gaseous Al(C2H5)2Br, 10 Pa in 100 Pa of N2 by unimolecular rate theory on ωB97M(2)//PBE0-D3(BJ) (remark: the same calculation in ωB97M-V missed its lab check on main-group rates) => log10 of the total unimolecular decomposition rate constant in s⁻¹ at 100 °C, one-step channels -7.7, log10 of the total unimolecular decomposition rate constant in s⁻¹ at 200 °C, one-step channels -3.3, log10 of the total unimolecular decomposition rate constant in s⁻¹ at 300 °C, one-step channels -0.5, log10 of the total unimolecular decomposition rate constant in s⁻¹ at 400 °C, one-step channels 1.6, T_dec (total one-step unimolecular decomposition rate = 0.01 s⁻¹) 240 °C
gaseous Zn(C2H5)I, 10 Pa in 100 Pa of N2 by unimolecular rate theory on PBE0-D3(BJ) (remark: the same calculation in ωB97M-V missed its lab check on main-group rates) => log10 of the total unimolecular decomposition rate constant in s⁻¹ at 100 °C, one-step channels -16.1, log10 of the total unimolecular decomposition rate constant in s⁻¹ at 200 °C, one-step channels -9.9, log10 of the total unimolecular decomposition rate constant in s⁻¹ at 300 °C, one-step channels -5.8, log10 of the total unimolecular decomposition rate constant in s⁻¹ at 400 °C, one-step channels -2.8, T_dec (total one-step unimolecular decomposition rate = 0.01 s⁻¹) 435 °C
gaseous SiCl3OCH(CH3)2, 10 Pa in 100 Pa of N2 by unimolecular rate theory on r²SCAN-D4//PBE0-D3(BJ) (remark: the same calculation in ωB97M-V missed its lab check on main-group rates) => log10 of the total unimolecular decomposition rate constant in s⁻¹ at 100 °C, one-step channels -14.7, log10 of the total unimolecular decomposition rate constant in s⁻¹ at 200 °C, one-step channels -8.7, log10 of the total unimolecular decomposition rate constant in s⁻¹ at 300 °C, one-step channels -4.7, log10 of the total unimolecular decomposition rate constant in s⁻¹ at 400 °C, one-step channels -1.9, T_dec (total one-step unimolecular decomposition rate = 0.01 s⁻¹) 395 °C
gaseous Al(CH3CH(CH2)CH3)F2, 10 Pa in 100 Pa of N2 by unimolecular rate theory on ωB97M-V//PBE0-D3(BJ) (remark: this method missed its lab check on main-group rates; faster routes may be missing) => log10 of the total unimolecular decomposition rate constant in s⁻¹ at 100 °C, one-step channels -9.0, log10 of the total unimolecular decomposition rate constant in s⁻¹ at 200 °C, one-step channels -4.2, log10 of the total unimolecular decomposition rate constant in s⁻¹ at 300 °C, one-step channels -1.1, log10 of the total unimolecular decomposition rate constant in s⁻¹ at 400 °C, one-step channels 1.1, T_dec (total one-step unimolecular decomposition rate = 0.01 s⁻¹) 270 °C
gaseous AlHCl2, 10 Pa in 100 Pa of N2 by unimolecular rate theory on ωB97M(2)//PBE0-D3(BJ) (remark: the same calculation in ωB97M-V missed its lab check on main-group rates) => log10 of the total unimolecular decomposition rate constant in s⁻¹ at 100 °C, one-step channels -29.0, log10 of the total unimolecular decomposition rate constant in s⁻¹ at 200 °C, one-step channels -20.4, log10 of the total unimolecular decomposition rate constant in s⁻¹ at 300 °C, one-step channels -14.8, log10 of the total unimolecular decomposition rate constant in s⁻¹ at 400 °C, one-step channels -11.0
gaseous Zr(CH3O)(MeCp)2(CH3), 10 Pa in 100 Pa of N2 by unimolecular rate theory on ωB97M(2)//PBE0-D3(BJ) (remark: the same calculation in ωB97M-V missed its lab check on main-group rates) => log10 of the total unimolecular decomposition rate constant in s⁻¹ at 100 °C, one-step channels -8.0, log10 of the total unimolecular decomposition rate constant in s⁻¹ at 200 °C, one-step channels -3.7, log10 of the total unimolecular decomposition rate constant in s⁻¹ at 300 °C, one-step channels -0.9, log10 of the total unimolecular decomposition rate constant in s⁻¹ at 400 °C, one-step channels 1.0, T_dec (total one-step unimolecular decomposition rate = 0.01 s⁻¹) 260 °C
gaseous Al(CH3CH(CH3)O)Cl2, 10 Pa in 100 Pa of N2 by unimolecular rate theory on ωB97M(2)//PBE0-D3(BJ) (remark: the same calculation in ωB97M-V missed its lab check on main-group rates) => log10 of the total unimolecular decomposition rate constant in s⁻¹ at 100 °C, one-step channels -5.4, log10 of the total unimolecular decomposition rate constant in s⁻¹ at 200 °C, one-step channels -0.7, log10 of the total unimolecular decomposition rate constant in s⁻¹ at 300 °C, one-step channels 1.7, log10 of the total unimolecular decomposition rate constant in s⁻¹ at 400 °C, one-step channels 3.4, T_dec (total one-step unimolecular decomposition rate = 0.01 s⁻¹) 165 °C
gaseous Al(CH2CHCH2)I2, 10 Pa in 100 Pa of N2 by unimolecular rate theory on ωB97M(2)//PBE0-D3(BJ) (remark: the same calculation in ωB97M-V missed its lab check on main-group rates) => log10 of the total unimolecular decomposition rate constant in s⁻¹ at 100 °C, one-step channels -14.1, log10 of the total unimolecular decomposition rate constant in s⁻¹ at 200 °C, one-step channels -8.4, log10 of the total unimolecular decomposition rate constant in s⁻¹ at 300 °C, one-step channels -4.6, log10 of the total unimolecular decomposition rate constant in s⁻¹ at 400 °C, one-step channels -1.8, T_dec (total one-step unimolecular decomposition rate = 0.01 s⁻¹) 390 °C
gaseous Al(Me-amd)(C2H5)2, 10 Pa in 100 Pa of N2, Me-amd: N,N'-dimethylacetamidinate by unimolecular rate theory on CCSD(T)//PBE0-D3(BJ) (remark: the same calculation in ωB97M-V missed its lab check on main-group rates) => log10 of the total unimolecular decomposition rate constant in s⁻¹ at 100 °C, one-step channels -16.5, log10 of the total unimolecular decomposition rate constant in s⁻¹ at 200 °C, one-step channels -10.2, log10 of the total unimolecular decomposition rate constant in s⁻¹ at 300 °C, one-step channels -6.1, log10 of the total unimolecular decomposition rate constant in s⁻¹ at 400 °C, one-step channels -3.2, T_dec (total one-step unimolecular decomposition rate = 0.01 s⁻¹) 450 °C
gaseous CH2CHOH, 10 Pa in 100 Pa of N2 by unimolecular rate theory on PBE0-D3(BJ) (remark: the same calculation in ωB97M-V missed its lab check on main-group rates; faster routes may be missing) => log10 of the total unimolecular decomposition rate constant in s⁻¹ at 100 °C, one-step channels -31.4, log10 of the total unimolecular decomposition rate constant in s⁻¹ at 200 °C, one-step channels -21.5, log10 of the total unimolecular decomposition rate constant in s⁻¹ at 300 °C, one-step channels -15.1, log10 of the total unimolecular decomposition rate constant in s⁻¹ at 400 °C, one-step channels -10.7, T_dec (total one-step unimolecular decomposition rate = 0.01 s⁻¹) 775 °C
gaseous Al(acac)(CH3)2, 10 Pa in 100 Pa of N2, acac: acetylacetonate by unimolecular rate theory on ωB97M(2)//PBE0-D3(BJ) (remark: the same calculation in ωB97M-V missed its lab check on main-group rates) => log10 of the total unimolecular decomposition rate constant in s⁻¹ at 100 °C, one-step channels -20.0, log10 of the total unimolecular decomposition rate constant in s⁻¹ at 200 °C, one-step channels -13.1, log10 of the total unimolecular decomposition rate constant in s⁻¹ at 300 °C, one-step channels -8.6, log10 of the total unimolecular decomposition rate constant in s⁻¹ at 400 °C, one-step channels -5.4, T_dec (total one-step unimolecular decomposition rate = 0.01 s⁻¹) 545 °C
gaseous AlH2(Me-amd), 10 Pa in 100 Pa of N2, Me-amd: N,N'-dimethylacetamidinate by unimolecular rate theory on PBE0-D3(BJ) (remark: the same calculation in ωB97M-V missed its lab check on main-group rates) => log10 of the total unimolecular decomposition rate constant in s⁻¹ at 100 °C, one-step channels -17.3, log10 of the total unimolecular decomposition rate constant in s⁻¹ at 200 °C, one-step channels -11.2, log10 of the total unimolecular decomposition rate constant in s⁻¹ at 300 °C, one-step channels -7.1, log10 of the total unimolecular decomposition rate constant in s⁻¹ at 400 °C, one-step channels -4.2, T_dec (total one-step unimolecular decomposition rate = 0.01 s⁻¹) 505 °C
gaseous cyclo[CH2CH2CH2CHCH], 10 Pa in 100 Pa of N2 by unimolecular rate theory on CCSD(T)//PBE0-D3(BJ) (remark: the same calculation in ωB97M-V missed its lab check on main-group rates; faster routes may be missing) => log10 of the total unimolecular decomposition rate constant in s⁻¹ at 100 °C, one-step channels -21.9, log10 of the total unimolecular decomposition rate constant in s⁻¹ at 200 °C, one-step channels -14.6, log10 of the total unimolecular decomposition rate constant in s⁻¹ at 300 °C, one-step channels -9.8, log10 of the total unimolecular decomposition rate constant in s⁻¹ at 400 °C, one-step channels -6.4, T_dec (total one-step unimolecular decomposition rate = 0.01 s⁻¹) 595 °C
gaseous AlH2I, 10 Pa in 100 Pa of N2 by unimolecular rate theory on PBE0-D3(BJ) (remark: the same calculation in ωB97M-V missed its lab check on main-group rates) => log10 of the total unimolecular decomposition rate constant in s⁻¹ at 100 °C, one-step channels -25.3, log10 of the total unimolecular decomposition rate constant in s⁻¹ at 200 °C, one-step channels -17.6, log10 of the total unimolecular decomposition rate constant in s⁻¹ at 300 °C, one-step channels -12.6, log10 of the total unimolecular decomposition rate constant in s⁻¹ at 400 °C, one-step channels -9.1, T_dec (total one-step unimolecular decomposition rate = 0.01 s⁻¹) 790 °C
gaseous Al(CH3O)(CH3)2, 10 Pa in 100 Pa of N2 by unimolecular rate theory on CCSD(T)//PBE0-D3(BJ) (remark: the same calculation in ωB97M-V missed its lab check on main-group rates) => log10 of the total unimolecular decomposition rate constant in s⁻¹ at 100 °C, one-step channels -14.6, log10 of the total unimolecular decomposition rate constant in s⁻¹ at 200 °C, one-step channels -8.7, log10 of the total unimolecular decomposition rate constant in s⁻¹ at 300 °C, one-step channels -4.9, log10 of the total unimolecular decomposition rate constant in s⁻¹ at 400 °C, one-step channels -2.2, T_dec (total one-step unimolecular decomposition rate = 0.01 s⁻¹) 405 °C
gaseous HCHO, 10 Pa in 100 Pa of N2 by unimolecular rate theory on CCSD(T)//PBE0-D3(BJ) (remark: the same calculation in ωB97M-V missed its lab check on main-group rates) => log10 of the total unimolecular decomposition rate constant in s⁻¹ at 100 °C, one-step channels -37.3, log10 of the total unimolecular decomposition rate constant in s⁻¹ at 200 °C, one-step channels -27.1, log10 of the total unimolecular decomposition rate constant in s⁻¹ at 300 °C, one-step channels -20.5, log10 of the total unimolecular decomposition rate constant in s⁻¹ at 400 °C, one-step channels -15.9
gaseous AlH(CH3)I, 10 Pa in 100 Pa of N2 by unimolecular rate theory on CCSD(T)//PBE0-D3(BJ) (remark: the same calculation in ωB97M-V missed its lab check on main-group rates; faster routes may be missing) => log10 of the total unimolecular decomposition rate constant in s⁻¹ at 100 °C, one-step channels -23.0, log10 of the total unimolecular decomposition rate constant in s⁻¹ at 200 °C, one-step channels -15.4, log10 of the total unimolecular decomposition rate constant in s⁻¹ at 300 °C, one-step channels -10.5, log10 of the total unimolecular decomposition rate constant in s⁻¹ at 400 °C, one-step channels -7.0, T_dec (total one-step unimolecular decomposition rate = 0.01 s⁻¹) 625 °C
gaseous Ta((CH3)3CN)(N(CH3)2)3, 10 Pa in 100 Pa of N2 by unimolecular rate theory on r²SCAN-D4//PBE0-D3(BJ) (remark: the same calculation in ωB97M-V missed its lab check on main-group rates) => log10 of the total unimolecular decomposition rate constant in s⁻¹ at 100 °C, one-step channels -12.8, log10 of the total unimolecular decomposition rate constant in s⁻¹ at 200 °C, one-step channels -7.3, log10 of the total unimolecular decomposition rate constant in s⁻¹ at 300 °C, one-step channels -3.5, log10 of the total unimolecular decomposition rate constant in s⁻¹ at 400 °C, one-step channels -0.3, T_dec (total one-step unimolecular decomposition rate = 0.01 s⁻¹) 345 °C
gaseous SiCl3CH3, 10 Pa in 100 Pa of N2 by unimolecular rate theory on PBE0-D3(BJ) (remark: the same calculation in ωB97M-V missed its lab check on main-group rates) => log10 of the total unimolecular decomposition rate constant in s⁻¹ at 100 °C, one-step channels -32.8, log10 of the total unimolecular decomposition rate constant in s⁻¹ at 200 °C, one-step channels -22.8, log10 of the total unimolecular decomposition rate constant in s⁻¹ at 300 °C, one-step channels -15.9, log10 of the total unimolecular decomposition rate constant in s⁻¹ at 400 °C, one-step channels -10.9, T_dec (total one-step unimolecular decomposition rate = 0.01 s⁻¹) 730 °C
gaseous SiCl3OCH3, 10 Pa in 100 Pa of N2 by unimolecular rate theory on ωB97M-V//PBE0-D3(BJ) (remark: this method missed its lab check on main-group rates) => log10 of the total unimolecular decomposition rate constant in s⁻¹ at 100 °C, one-step channels -35.0, log10 of the total unimolecular decomposition rate constant in s⁻¹ at 200 °C, one-step channels -24.8, log10 of the total unimolecular decomposition rate constant in s⁻¹ at 300 °C, one-step channels -18.1, log10 of the total unimolecular decomposition rate constant in s⁻¹ at 400 °C, one-step channels -13.1, T_dec (total one-step unimolecular decomposition rate = 0.01 s⁻¹) 770 °C
gaseous Al(C2H5)2(CH3), 10 Pa in 100 Pa of N2 by unimolecular rate theory on CCSD(T)//PBE0-D3(BJ) (remark: the same calculation in ωB97M-V missed its lab check on main-group rates) => log10 of the total unimolecular decomposition rate constant in s⁻¹ at 100 °C, one-step channels -6.2, log10 of the total unimolecular decomposition rate constant in s⁻¹ at 200 °C, one-step channels -2.2, log10 of the total unimolecular decomposition rate constant in s⁻¹ at 300 °C, one-step channels 0.4, log10 of the total unimolecular decomposition rate constant in s⁻¹ at 400 °C, one-step channels 2.3, T_dec (total one-step unimolecular decomposition rate = 0.01 s⁻¹) 205 °C
gaseous SiI(CH3)3, 10 Pa in 100 Pa of N2 by unimolecular rate theory on ωB97M-V//PBE0-D3(BJ) (remark: this method missed its lab check on main-group rates; faster routes may be missing) => log10 of the total unimolecular decomposition rate constant in s⁻¹ at 100 °C, one-step channels -27.2, log10 of the total unimolecular decomposition rate constant in s⁻¹ at 200 °C, one-step channels -18.6, log10 of the total unimolecular decomposition rate constant in s⁻¹ at 300 °C, one-step channels -12.9, log10 of the total unimolecular decomposition rate constant in s⁻¹ at 400 °C, one-step channels -8.9, T_dec (total one-step unimolecular decomposition rate = 0.01 s⁻¹) 660 °C
gaseous SiH3OCH(CH3)2, 10 Pa in 100 Pa of N2 by unimolecular rate theory on ωB97M-V//PBE0-D3(BJ) (remark: this method missed its lab check on main-group rates) => log10 of the total unimolecular decomposition rate constant in s⁻¹ at 100 °C, one-step channels -21.5, log10 of the total unimolecular decomposition rate constant in s⁻¹ at 200 °C, one-step channels -14.1, log10 of the total unimolecular decomposition rate constant in s⁻¹ at 300 °C, one-step channels -9.3, log10 of the total unimolecular decomposition rate constant in s⁻¹ at 400 °C, one-step channels -5.8, T_dec (total one-step unimolecular decomposition rate = 0.01 s⁻¹) 560 °C
gaseous Al(N(CH3)2)Br2, 10 Pa in 100 Pa of N2 by unimolecular rate theory on ωB97M-V//PBE0-D3(BJ) (remark: this method missed its lab check on main-group rates) => log10 of the total unimolecular decomposition rate constant in s⁻¹ at 100 °C, one-step channels -9.9, log10 of the total unimolecular decomposition rate constant in s⁻¹ at 200 °C, one-step channels -5.0, log10 of the total unimolecular decomposition rate constant in s⁻¹ at 300 °C, one-step channels -1.8, log10 of the total unimolecular decomposition rate constant in s⁻¹ at 400 °C, one-step channels 0.5, T_dec (total one-step unimolecular decomposition rate = 0.01 s⁻¹) 290 °C
gaseous SiCl3OH, 10 Pa in 100 Pa of N2 by unimolecular rate theory on CCSD(T)//PBE0-D3(BJ) (remark: the same calculation in ωB97M-V missed its lab check on main-group rates) => log10 of the total unimolecular decomposition rate constant in s⁻¹ at 100 °C, one-step channels -22.5, log10 of the total unimolecular decomposition rate constant in s⁻¹ at 200 °C, one-step channels -15.0, log10 of the total unimolecular decomposition rate constant in s⁻¹ at 300 °C, one-step channels -10.1, log10 of the total unimolecular decomposition rate constant in s⁻¹ at 400 °C, one-step channels -6.7, T_dec (total one-step unimolecular decomposition rate = 0.01 s⁻¹) 610 °C
gaseous Al(CH3CH(CH2)CH3)2(dmap), 10 Pa in 100 Pa of N2, dmap: 1-dimethylamino-2-propoxide by unimolecular rate theory on PBE0-D3(BJ) (remark: the same calculation in ωB97M-V missed its lab check on main-group rates) => log10 of the total unimolecular decomposition rate constant in s⁻¹ at 100 °C, one-step channels -10.8, log10 of the total unimolecular decomposition rate constant in s⁻¹ at 200 °C, one-step channels -5.7, log10 of the total unimolecular decomposition rate constant in s⁻¹ at 300 °C, one-step channels -2.4, log10 of the total unimolecular decomposition rate constant in s⁻¹ at 400 °C, one-step channels -0.1, T_dec (total one-step unimolecular decomposition rate = 0.01 s⁻¹) 315 °C
gaseous Al(C2H5)I2, 10 Pa in 100 Pa of N2 by unimolecular rate theory on r²SCAN-D4//PBE0-D3(BJ) (remark: the same calculation in ωB97M-V missed its lab check on main-group rates) => log10 of the total unimolecular decomposition rate constant in s⁻¹ at 100 °C, one-step channels -6.4, log10 of the total unimolecular decomposition rate constant in s⁻¹ at 200 °C, one-step channels -2.4, log10 of the total unimolecular decomposition rate constant in s⁻¹ at 300 °C, one-step channels 0.3, log10 of the total unimolecular decomposition rate constant in s⁻¹ at 400 °C, one-step channels 2.1, T_dec (total one-step unimolecular decomposition rate = 0.01 s⁻¹) 215 °C
gaseous Al(C2H5)2Cl, 10 Pa in 100 Pa of N2 by unimolecular rate theory on PBE0-D3(BJ) (remark: the same calculation in ωB97M-V missed its lab check on main-group rates) => log10 of the total unimolecular decomposition rate constant in s⁻¹ at 100 °C, one-step channels -6.2, log10 of the total unimolecular decomposition rate constant in s⁻¹ at 200 °C, one-step channels -2.2, log10 of the total unimolecular decomposition rate constant in s⁻¹ at 300 °C, one-step channels 0.5, log10 of the total unimolecular decomposition rate constant in s⁻¹ at 400 °C, one-step channels 2.4, T_dec (total one-step unimolecular decomposition rate = 0.01 s⁻¹) 205 °C
gaseous SiF(CH3)3, 10 Pa in 100 Pa of N2 by unimolecular rate theory on ωB97M-V//PBE0-D3(BJ) (remark: this method missed its lab check on main-group rates; faster routes may be missing) => log10 of the total unimolecular decomposition rate constant in s⁻¹ at 100 °C, one-step channels -33.7, log10 of the total unimolecular decomposition rate constant in s⁻¹ at 200 °C, one-step channels -23.6, log10 of the total unimolecular decomposition rate constant in s⁻¹ at 300 °C, one-step channels -17.1, log10 of the total unimolecular decomposition rate constant in s⁻¹ at 400 °C, one-step channels -12.2, T_dec (total one-step unimolecular decomposition rate = 0.01 s⁻¹) 745 °C